DFT results

compound & symmetry & case & method & remark & result & experimental value \\
\hline
CaSnZr2S6 & No. 123 & - & SCAN & doubtful: it includes the strain energy of another functional's geometry & formation enthalpy -1.32 eV atom⁻¹ & - \\
Mg2CdZnO4 & No. 99 & ε = +1.6% along [110], all other strain components zero & PW91 & - & E(ε) − E(0) 1.938 meV per atom; σ_uniaxial (tensile > 0) 3.655 GPa & - \\
Ba2ZrPbO6 & No. 123 & - & SevenNet-l3i5 (machine-learned potential) & without LO-TO splitting & highest-frequency Γ mode without LO–TO splitting 697 cm-1 & - \\
Cu6CTe & No. 187 & - & PET-OMat-S (machine-learned potential) & - & atomic volume 14.4 Å³ per atom & - \\
half-Heusler ScNiBi & - & - & LDA & - & atomic volume 19.0 Å³ per atom & - \\
B2 cesium iodide & - & - & PBE+D3(BJ) & - & G_VRH 7.54 GPa; VRH Young's modulus 18.71 GPa; single-crystal elastic constant C11 23.83 GPa; single-crystal elastic constant C12 6.13 GPa; single-crystal elastic constant C44 6.78 GPa & shear modulus = 7.3 GPa (CsCl type), Young's modulus = 18 GPa (cubic, polycrystal, 293 K), C11 = 24.46 GPa (CsCl type, single crystal, 298 K, adiabatic), C12 = 6.61 GPa (CsCl type, single crystal, 298 K, adiabatic), C44 = 6.29 GPa (CsCl type, single crystal, 298 K, adiabatic) \\
ScInN2 & No. 123 & - & PBEsol & - & atomic volume 11.9 Å³ per atom & - \\
Li5HfNAs2 & No. 123 & - & PBEsol & - & ρ_calc 4.758 g/cm^3; mean nearest-neighbour distance 2.232 Å; a 5.579 Å; lattice constant c 4.227 Å; mean distance between the hafnium site and the 2 closest atoms 2.113 Å & - \\
BaFe2ZrO6 & R3 & - & PET-OMat-S (machine-learned potential) & - & lowest optical-branch frequency at the BZ center (negative for an imaginary mode) 121.8 cm-1 & - \\
PtNiSi2 & No. 31 & under uniaxial strain of -0.75% in the [010] direction & MACE-MPA-0 (machine-learned potential) & - & E(ε) − E(0) 0.389 meV per atom; σ_uniaxial (tensile > 0) -1.230 GPa & - \\
LuCu2InO4 & P-3m1 & - & MACE-MPA-0 (machine-learned potential) & - & atomic volume 14.6 Å³ per atom & - \\
Mg3ZnO4 & No. 221 & under uniaxial strain of -0.5% in the [110] direction & HSE06@PBE & - & calculated E_gap 4.00 eV & - \\
Bi2FeAlO6 & No. 146 & ε = +2.25% along [0001], all other strain components zero & PBEsol & not the ground state & mean nearest-neighbour distance 1.993 Å; smallest first-neighbour distance of oxygen 1.887 Å; longest O bond length in the first coordination shell 1.993 Å & - \\
Ir5Sn7 & I4mm & - & vdW-DF & doubtful & average DOS within approximately ±0.4 eV of the Fermi level 0.411 states/eV per atom & - \\
Ba2CdGeO5 & No. 25 & - & r2SCAN & - & average DOS within approximately ±0.2 eV of the Fermi level 0.148 states/eV per atom & - \\
VReS3Se & No. 156 & - & rSCAN & doubtful: it includes the strain energy of another functional's geometry & formation enthalpy -0.64 eV atom⁻¹ & - \\